Calculated properties

[SevenNet-l3i5 (machine-learned potential)] TaTi3V6W2 (space group R-3m), R-3m order with 12% unlike pairs: average volume per atom = 16 A^3/atom